Calculated properties

formula & case & method & remark & result \\
\hline
amorphous HfO2 with 6.7 F per nm² & reaction [C6H7N]* + HfCl4 → [C6H7N]·HfCl4 at a full inhibitor layer of aniline (bound by aniline → aniline*; 3.3 per nm²), less one molecule per cell,, 1.19 nm² cell, gas at 10 Pa & transition-state theory on HSE06-D3(BJ)//r2SCAN+rVV10 & not checked against measurements; one patch of a glass that a learned potential made; the slab has a lower form; with estimated vibrations & log10 of the site-normalised net rate (s⁻¹) at 150 °C, parallel reactions not considered -7.4; log10 of the site-normalised net rate (s⁻¹) at 250 °C, parallel reactions not considered -2.3; log10 of the site-normalised net rate (s⁻¹) at 350 °C, parallel reactions not considered 0.2 \\
α-cristobalite SiO2(101) with 4.9 Cl per nm² & reaction MoCl5 → MoCl4* + Cl* (opening one of the surface's Si-O bonds), 1.63 nm² cell, gas at 10 Pa & transition-state theory on HSE06-D3(BJ)//r2SCAN+rVV10 & r2SCAN+rVV10 missed its lab check on sticking probabilities; a lower path may exist; the product can fall back, so it assumes a further step that takes 1 s; with estimated vibrations & log10 of the site-normalised net rate (s⁻¹) at 150 °C, parallel reactions not considered -35.0; log10 of the site-normalised net rate (s⁻¹) at 250 °C, parallel reactions not considered -28.6; log10 of the site-normalised net rate (s⁻¹) at 350 °C, parallel reactions not considered -24.2; log10 of the site-normalised net rate (s⁻¹) at 450 °C, parallel reactions not considered -21.9 \\
bare W(110) & reaction WF6 → WF5* + F* at a full inhibitor layer of acetylacetone (enol) (bound by Hacac → C5H7O2* + ½ H2; 2.7 per nm²), 1.48 nm² cell, gas at 10 Pa & transition-state theory on r2SCAN+rVV10 & not checked against measurements; the adsorbed precursor is ionized, so this holds only at about one per cell; the inhibitors move aside, over an unknown barrier; the product can fall back, so it assumes a further step that takes 1 s; the top may be a constrained point on the way into the layer; with estimated vibrations & log10 of the site-normalised net rate (s⁻¹) at 250 °C, parallel reactions not considered -15.2; log10 of the site-normalised net rate (s⁻¹) at 400 °C, parallel reactions not considered -14.7; log10 of the site-normalised net rate (s⁻¹) at 550 °C, parallel reactions not considered -14.3 \\
bare TiN(100) & reaction [C6H6N]* + Mo(cht)(CO)3 → [C6H6N]Mo(cht)(CO)2* + CO (Mo(cht)(CO)3 = tricarbonyl(cycloheptatriene)molybdenum) at a full inhibitor layer of aniline (bound by aniline → C6H6N* + ½ H2; 4.5 per nm²), 1.78 nm² cell, gas at 10 Pa & transition-state theory on r2SCAN+rVV10 & not checked against measurements; from a constrained structure, not a true saddle; the final products' energy is unknown; with estimated vibrations & log10 of the site-normalised net rate (s⁻¹) at 150 °C, parallel reactions not considered -57.5; log10 of the site-normalised net rate (s⁻¹) at 250 °C, parallel reactions not considered -47.1; log10 of the site-normalised net rate (s⁻¹) at 350 °C, parallel reactions not considered -40.0 \\
bare Ru(10-10) & reaction MoCl5 → MoCl4* + Cl* at a full inhibitor layer of (dimethylamino)trimethylsilane (bound by SiMe3(NMe2) → SiC5H14N* + ½ H2; 2.2 per nm²), 0.92 nm² cell, gas at 10 Pa & transition-state theory on r2SCAN+rVV10 & not checked against measurements; r2SCAN+rVV10's magnetism here may be an artefact; the product can fall back, so it assumes a further step that takes 1 s; with estimated vibrations & log10 of the site-normalised net rate (s⁻¹) at 250 °C, parallel reactions not considered -3.5; log10 of the site-normalised net rate (s⁻¹) at 400 °C, parallel reactions not considered -2.7; log10 of the site-normalised net rate (s⁻¹) at 550 °C, parallel reactions not considered -2.1 \\
bare Cu(111) & reaction Co(CO)3(NO) → Co(CO)2(NO)* + CO* at a full inhibitor layer of butanethiol (bound by BuSH → C4H9S* + ½ H2; 6.1 per nm²), less one molecule per cell,, 1.48 nm² cell, gas at 10 Pa & transition-state theory on rev-vdW-DF2//r2SCAN+rVV10 & not checked against measurements; from a constrained structure, not a true saddle; the inhibitors move aside, over an unknown barrier; the product can fall back, so it assumes a further step that takes 1 s; the top may be a constrained point on the way into the layer; with estimated vibrations & log10 of the site-normalised net rate (s⁻¹) at 150 °C, parallel reactions not considered -24.1; log10 of the site-normalised net rate (s⁻¹) at 250 °C, parallel reactions not considered -21.9; log10 of the site-normalised net rate (s⁻¹) at 350 °C, parallel reactions not considered -20.5 \\